{"compound": "the aqueous equilibrium [La(HO2)2(H2O)5]⁺ + HO2⁻ ⇌ [La(HO2)3(H2O)3] + 2 H2O", "system": "ligand, in any protonation state: peroxide", "method": "ωB97M-V/SMD//B3LYP-D4 with no outer waters", "remark": "this method missed its lab check; the method's mean absolute error on like measurements is 8.1 log units", "log10 of the binding constant at 25 °C": 8.6, "standard Gibbs energy of reaction at 25 °C [kJ/mol]": -49.3}
{"compound": "diamond cubic Si", "space_group": "Fd-3m", "system": "(Al_{Si} + Fe_{i}) complex, charge 0, spin 3/2, about Cs symmetry, nucleus: Al with 4 Si at 2.38 to 2.49 Å and 1 Fe at 2.46 Å, part of the defect, 2.46 Å from the atom with the most spin", "method": "HSE06", "remark": "the isotropic part lacks core polarization", "principal ²⁷Al hyperfine value (smallest in size) [MHz]": -2.99, "principal ²⁷Al hyperfine value (middle in size) [MHz]": -3.09, "principal ²⁷Al hyperfine value (largest in size) [MHz]": -5.03}
{"compound": "gaseous Mo(NtBu)2(OH)2", "system": "name: bis(tert-butylimido)dihydroxomolybdenum", "method": "ωB97X-D3(BJ)", "Hirshfeld charge on the Mo atom [e]": 0.83, "Hirshfeld charge on each tert-butylimido ligand [e]": -0.20, "Hirshfeld charge on each hydroxo ligand [e]": -0.21}
{"compound": "an isolated pair of neutral Zn and Ba atoms", "system": "lowest electronic state found, spin-unrestricted", "method": "scalar-relativistic Hartree-Fock", "remark": "unlike r2SCAN's", "net number of unpaired spins (0.3 Å apart)": 2, "net number of unpaired spins (0.35 Å apart)": 2, "net number of unpaired spins (0.4 Å apart)": 2}
{"compound": "hydroxylated monoclinic ZrO2(-111), with 4.5 bridging OH per nm²", "system": "surface Zr atom (bonded to 6 O, and to Cl of the adsorbate; 1.6 Å below the adsorbate-free surface's top heavy atom) beside reacted Cl2 (split into Cl (on Zr) and ClHO (with OH from the slab, on Zr)), coverage 0.75 per nm²", "method": "HSE06 ΔSCF on r2SCAN+rVV10 geometries", "remark": "its lab check passed, but had no case like this; its calibration, in a metal, may not carry over; other products may be lower; less sure for a transition metal in a compound", "core-level Zr 3d5/2 binding energy (from the vacuum level of the adsorbate-free surface, calibrated to one measured line) [eV]": 185.83}
{"compound": "bare monoclinic WO3(001)", "system": "ordered monolayer of the carboxylic acid C3H6O2 (R-COOH → RCOO* + H*, R = ethyl, H* on a surface anion)", "method": "r2SCAN+rVV10 on rev-vdW-DF2 geometries", "remark": "not checked against measurements; a small difference, which magnifies errors; at one density or more, protons moved, so the layer isn't quite the equation's product", "reaction energy per added molecule (on going from 1.84 to 3.69 per nm², negative if favourable) [eV]": -1.5}
{"compound": "reaction OsBr4(g) + e⁻ → OsBr3⁺(g) + Br(g) + 2e⁻", "method": "r2SCAN-D4//ωB97X-D3(BJ)", "remark": "not checked against measurements; a ground state's spin is unsure", "thermochemical threshold energy at 0 K [eV]": 10.95}
{"compound": "O vacancy near the interface of SiO2 on Si3N4", "system": "2-coordinated site (all Si) in amorphous SiO2, 1.5 Å away from interface 1", "method": "HSE06", "remark": "one site in one model; includes a wider rearrangement of the stack; the carrier is trapped on other atoms nearby; not converged with the cell's size; this method missed its lab check", "effective correlation energy U (charge +1) [eV]": -2.08}
{"compound": "wurtzite ZnO with Cd on 50% of the cation sites", "system": "stress-free, one quasi-random Zn24Cd24O48 cell", "method": "r2SCAN+rVV10", "density [g/cm³]": 6.368}
{"compound": "*MoF6 → *MoF5 + *F on Mo(110) predosed with hydrogen to 5.3 atoms nm⁻²", "system": "slab cell with a surface area of 1.12 nm²", "method": "harmonic transition-state theory on optB88-vdW//rev-vdW-DF2", "remark": "the same calculation in rev-vdW-DF2 missed its lab check on clean surfaces' barriers; any barrier to entering the layer is left out; DFT didn't follow the whole path; the saddle is mainly another motion than the bond's breaking; may be too fast, as any rise to the separated fragments isn't counted; further bonds break past the saddle", "log10 of the reaction probability per collision from the gas (300 °C, if the layer doesn't block it)": 0.0}
{"compound": "bare cubic TaN(100), distorted", "system": "reaction HfI4 → HfI3* + I*, 1.54 nm² slab cell, gas phase at 10 Pa", "method": "transition-state theory on r2SCAN+rVV10", "remark": "this method missed its lab check on sticking probabilities; a structure isn't fully relaxed; its electronic state is in doubt; the ideal slab's distortion is peculiar to this cell", "log10 of the forward rate per site in s⁻¹, ignoring the reverse reaction (250 °C)": 3.9}
{"compound": "clean amorphous HfO2 surface", "system": "reaction Hf(acac)* + Hacac(g) → Hf(acac)2* + H* (on O) at a top Hf atom (originally bonded to 5 O), 1.19 nm² slab cell", "method": "rev-vdW-DF2//r2SCAN+rVV10", "remark": "not checked against measurements; a state may be metastable; crowded by its periodic images; one patch of a glass that a learned potential made", "reaction energy of the ligand's uptake [eV]": -1.20}
{"compound": "amorphous InGaZnO_x (In/Ga/Zn molar ratio 5/1/3)", "system": "O atom (bonded to 2 In and 2 Zn; 2.73 Å from the defect) at an O vacancy holding one H (charge +1; as H on metal; the missing O was bonded to 2 In and 2 Zn; nearest metals Zn at 1.7 Å, In at 2.5 Å, In at 2.7 Å, Zn at 2.8 Å and Ga at 3.1 Å)", "method": "r2SCAN", "remark": "such values missed their lab check; a learned potential made the glass; includes a lasting rearrangement of the glass", "quadrupole coupling C_Q of ¹⁷O [MHz]": -1.66, "field-gradient asymmetry η": 0.64}
{"compound": "cubic AlAs", "system": "P_{Al} defect, q = +2, defect density 1×10²⁰ cm⁻³, without phonon-carrier scattering", "method": "HSE06 (partly with r2SCAN force constants) + T-matrix and Boltzmann transport", "remark": "the same calculation in r2SCAN missed its lab check on dopants that give free carriers", "lattice thermal conductivity at 300 K (with only the defect's mass change) [W/(m K)]": 99.2}
{"compound": "amorphous InGaZnO_x (In/Ga/Zn molar ratio 3/1/2)", "system": "O atom (bonded to 2 In, 1 Ga and 1 Zn; 3.20 Å from the defect) at an O vacancy holding two H (charge 0; as two H on metals; the missing O was bonded to 4 In; nearest metals In at 1.9 Å, In at 2.2 Å, In at 2.4 Å, In at 2.4 Å and Ga at 3.4 Å)", "method": "HSE06 on r2SCAN geometries", "remark": "such values missed their lab check; a learned potential made the glass", "quadrupole coupling C_Q of ¹⁷O [MHz]": -2.89}
{"compound": "a-HfO2-coated a-Al2O3", "system": "O vacancy (charge 0; 1.9 Å into the amorphous Al2O3 from the interface; nearest its centre are Al at 1.5 Å, Al at 1.8 Å and Al at 2.2 Å) in a stack", "method": "PBEsol on HSE06 geometries", "remark": "atoms' shifts narrowly missed their lab check; one small model of the interface", "initial-state O 1s binding-energy shift caused by the defect (one atom 2.4 Å from the defect's centre, the higher in value of 2 sorts there) [eV]": 0.53, "initial-state O 1s binding-energy shift caused by the defect (one atom 2.5 Å from the defect's centre) [eV]": 0.08, "initial-state O 1s binding-energy shift caused by the defect (one atom 2.7 Å from the defect's centre) [eV]": 0.26, "initial-state O 1s binding-energy shift caused by the defect (one atom 2.8 Å from the defect's centre) [eV]": -0.04, "initial-state O 1s binding-energy shift caused by the defect (one atom 3.0 Å from the defect's centre) [eV]": 0.03, "initial-state O 1s binding-energy shift caused by the defect (one atom 3.2 Å from the defect's centre, the lower in value of 2 sorts there) [eV]": 0.00}
{"compound": "the gas-phase reaction Ni(PF3)4 → Ni(PF3)3 + PF3", "method": "a collision-limit estimate on r2SCAN-D4//PBE0-D3(BJ)", "remark": "not checked against measurements", "log10 of an upper bound on the high-pressure rate constant in s⁻¹ (200 °C)": 2.2, "log10 of an upper bound on the high-pressure rate constant in s⁻¹ (300 °C)": 5.5, "log10 of an upper bound on the high-pressure rate constant in s⁻¹ (400 °C)": 7.9}
{"compound": "gas-phase fragmentation reaction [ZrO(OH)2]⁺ → [OH]⁺ + ZrO(OH)", "method": "ωB97M-V//ωB97X-D3(BJ)", "remark": "not checked against measurements", "dissociation energy at 0 K [eV]": 8.95}
{"compound": "reaction dmap* → CH3N(CH3)CH2C(CH3)O* + H* on Si-terminated NiSi2(111)", "system": "dmap: 1-dimethylamino-2-propoxide", "method": "r2SCAN+rVV10//rev-vdW-DF2", "remark": "the same calculation in rev-vdW-DF2 missed its lab check; the barrier may be too low, as DFT didn't follow the whole path", "activation barrier from the adsorbed reactant [eV]": 1.58}
{"compound": "NH2 adsorbed on germanium (100)-(2×1) terminated with one H per dimer atom", "system": "molecular adsorption, coverage 0.78 nm⁻²", "method": "r2SCAN+rVV10", "remark": "at best metastable, as a reacted form is lower in r2SCAN+rVV10; a bond of the surface opens", "shortest bond from adsorbate N to surface Ge [Å]": 1.86, "largest change in N-H bond length on adsorption [Å]": -0.011}
{"compound": "reactant complex of the gas-phase ligand exchange Al(CH3CH(CH3)O)(CH3)2 + AlCl3 → Al(CH3CH(CH3)O)(CH3)Cl + Al(CH3)Cl2", "system": "S = 0", "method": "ωB97X-D3(BJ)", "Al-C distance (bond that the reaction breaks) [Å]": 1.94, "Al-C Mayer bond order (bond that the reaction breaks)": 1.16, "Al-Cl distance (bond that the reaction breaks) [Å]": 2.23, "Al-Cl Mayer bond order (bond that the reaction breaks)": 0.77, "Al-Cl distance (bond that the reaction forms) [Å]": 2.35, "Al-Cl Mayer bond order (bond that the reaction forms)": 0.54}
{"compound": "TaCl5 on clean Co(0001)", "system": "molecular adsorption, coverage 1.19 nm⁻²", "method": "r2SCAN+rVV10", "deformation energy of the surface [eV]": 0.29, "deformation energy of the adsorbate [eV]": 2.58, "interaction energy of the deformed adsorbate and surface [eV]": -5.89, "nonlocal dispersion term of the adsorption energy [eV]": -0.90, "zero-point energy change on adsorption [eV]": 0.00, "highest harmonic wavenumber of the adsorbate [cm-1]": 339}
{"compound": "a-Si3N4 with 4.3 NH2/nm² and 4.3 NH/nm²", "system": "Al atom (bonded to 3 Cl, and to N of the surface) of intact adsorbed AlCl3, surface coverage 0.86 nm⁻²", "method": "r2SCAN+rVV10", "remark": "one small patch, and a learned potential made the glass; the surface is metastable, as it has a lower form", "shortest bond length Al-Cl [Å]": 2.11, "longest bond length Al-Cl [Å]": 2.15, "bond length Al-N (to the surface) [Å]": 1.91, "height above the adsorbate-free surface's top heavy atom [Å]": 0.8}
{"compound": "clean h-La2O3(0001) surface", "system": "O atom (in CH3O; bonded to C, and to 3 La of the surface; accepting an H bond from O) of reacted MeOH (split into CH3O (on La) and H (on La and O)), surface coverage 0.83 nm⁻²", "method": "r2SCAN ΔSCF on r2SCAN+rVV10 geometries", "remark": "its lab check passed, but had no case like this; other products may be lower; a little less sure, as it converged slowly", "core-level O 1s binding energy (from the vacuum level of the adsorbate-free surface, calibrated to one measured line) [eV]": 535.03}
{"compound": "bare Ru(0001) versus amorphous SiO2 with 4.1 OH per nm²", "system": "initial uptake of RuO4 after the inhibitor CF3COOH (100 Pa; a layer with a one-molecule gap in each cell wherever it stays), precursor at 10 Pa", "method": "transition-state theory on optB88-vdW//r2SCAN+rVV10 (no better than guessing on published processes)", "remark": "r2SCAN+rVV10 missed its lab check on sticking probabilities; first steps on ideal surfaces, not a film's selectivity; one patch of a glass that a learned potential made; the limits are for a further step that takes 1 s or no time; the slab has a lower form; this approach missed its lab check on selectivity", "lower limit of log10 of the uptake rate on Ru(0001) over that on SiO2 (150 °C)": -2.3, "upper limit of log10 of the uptake rate on Ru(0001) over that on SiO2 (150 °C)": 9.8}
{"compound": "the Cu adatom on Al-terminated D513 Cu2Al3(0001)", "system": "top atoms shifted to the lowest form found in the cut's own cell", "method": "r2SCAN", "remark": "not checked against measurements; this form of the face wouldn't be stable in equilibrium", "effective formation energy (against the bulk, stoichiometric crystal at 300 °C) [eV]": -0.13}
{"compound": "gaseous RuCpEt⁺", "system": "doublet, cation of: (cyclopentadienyl)(ethyl)ruthenium", "method": "ωB97X-D3(BJ)", "zero-point energy [eV]": 4.092}
{"compound": "zb-Al0.67Sc0.33N:Hf with Hf on 18.8% of cation sites and compensating cation vacancies on 6.25%", "system": "zero external stress, random alloy modelled by one Al20Sc16Hf9N48 SQS", "method": "LDA", "remark": "not checked against measurements", "lattice constant a [Å]": 4.612}
{"compound": "Ti(N(CH3)2)3Cp adsorbed on Si-terminated C49-TiSi2(021) (axes a < c < b)", "method": "optB88-vdW//rev-vdW-DF2", "remark": "the same calculation in rev-vdW-DF2 missed its lab check on binding energies", "harmonic free energy of adsorption at 10 Pa (200 °C) [eV]": 0.35, "harmonic free energy of adsorption at 10 Pa (300 °C) [eV]": 0.68, "harmonic free energy of adsorption at 10 Pa (400 °C) [eV]": 1.02}
{"compound": "hexagonal ReB2", "space_group": "P63/mmc", "method": "r2SCAN + SOC", "remark": "not checked against measurements", "Fermi surface area summed over both spins [Å⁻²]": 27.6, "mean Fermi velocity [×10⁵ m/s]": 8.47, "density of states at the Fermi level [states/(eV atom)]": 0.200}
{"compound": "layered hexagonal (held flat) Al0.67Sc0.33N with Mg on 2.08% of the cation sites and Ti on 2.08% of the cation sites", "system": "stress-free, one quasi-random Al30Sc16TiMgN48 cell", "method": "r2SCAN", "remark": "the same calculation in HSE06 missed its lab check", "calculated band gap (counting any defect levels) [eV]": 1.84}
{"compound": "4H-SiC", "space_group": "P63mc", "system": "interstitial C, 4H polytype, charge 0, spin 1, about Cs symmetry, nucleus: C with 1 C at 1.36 Å and 2 Si at 1.78 Å, part of the defect and with the most spin", "method": "PBEsol on HSE06 geometries", "isotropic ¹³C hyperfine coupling a [MHz]": 11.6, "axial ¹³C hyperfine coupling b (A∥ = a + 2b) [MHz]": 22.4, "net spin on the atom (in its Voronoi cell) [electrons]": 0.598}